[MACE-MPA-0 (machine-learned potential)] Pt5InGe (space group P4/mmm), Ir substituting for Pt (12-fold site), 1 in 20: ΔE_sub = 1.02 eV
[HSE06 hybrid DFT] Y2VAsO8 (space group I-4m2), (100) surface, 7.1 Å film: ⟨d_NN⟩ = 1.785 Å, vertical distance between the film's topmost and bottommost nuclei = 6.128 Å, closest atom–atom distance = 1.642 Å
[HSE06 hybrid DFT] monoclinic TaMoN(010) surface (space group No. 8), thickness t = 7.3 Å: density of states within about 0.2 eV of the Fermi energy = 0.413 states/eV per atom
[GGA-PBEsol] tetragonal FeCoPt4Ni4(110) surface (space group No. 99), thickness t = 3.8 Å: electron work function = 5.31 eV
[DFT-LDA] monoclinic Sn3Se4(110) surface (space group No. 12), thickness t = 7.6 Å: E_vac − E_CBM = 4.65 eV
[r²SCAN0] Ta2VO6 (space group P42/mnm), Bi substituting for Ta, 1 in 8 (remark: not the ground state): net spin magnetisation per cell = 10 μB, maximum local spin moment = 2.384 μB
[r2SCAN meta-GGA] monoclinic Ca2MnAlO5 (space group No. 8): cell length a = 7.671 Å, lattice constant b = 14.59 Å, cell parameter along the c axis = 5.286 Å
[r2SCAN meta-GGA] PuCl3 (space group P63/m), (0001) surface, 6.2 Å film (remark: doubtful: it includes the strain energy of another functional's geometry): surface formation energy = 0.45 J/m²